{"formula": "bare Cu(111)", "case": "surface Cu atom (bonded to 9 Cu, and to I of the adsorbate; level with the adsorbate-free surface's top heavy atom; one of 3 alike) beside reacted HI (split into I (on Cu) and H (on Cu)), coverage 1.14 per nm²", "xc": "PBEsol ΔSCF on r2SCAN+rVV10 geometries", "remark": "its lab check passed, but had no case like this; other products may be lower", "core-level Cu 2p3/2 binding energy (from the Fermi level, calibrated to one measured line) [eV]": 932.70, "core-level Cu 2p3/2 binding-energy shift (relative to the substrate's own line) [eV]": -0.11}